Q: What does PBEsol give for a 2D sheet of CeNI?
A: The mean distance to the nearest neighbour is 2.642 Å, the height between the outermost atoms is 6.029 Å, the lattice constant a is 3.960 Å and the mean distance from the Ce site to its 4 nearest neighbours is 2.270 Å.

Task: estimate the r²SCAN result for the silver bismuth oxide Ag3BiO4 (No. 121) (in the unit cell of Ag3NbO4).
Answer: mean distance to the nearest neighbour 2.115 Å and mean distance from the Bi site to its 4 nearest neighbours 2.030 Å

Q: What does PBEsol give for the Mn-Co-Zn compound MnCo2Zn3 (No. 65) (+1% (001) biaxial strain, out-of-plane dimension fixed)?
A: The mean distance to the nearest neighbour is 2.561 Å, the shortest distance from Co to its first shell of neighbours is 2.567 Å and the longest distance from Co to its first shell of neighbours is 2.589 Å.

Task: estimate the r²SCAN result for MAX-phase Nb2GaC ([0001] axis strained by +1%, remaining dimensions unchanged).
Answer: mean distance to the nearest neighbour 2.353 Å, shortest distance from Ga to its first shell of neighbours 2.844 Å and longest distance from Ga to its first shell of neighbours 3.138 Å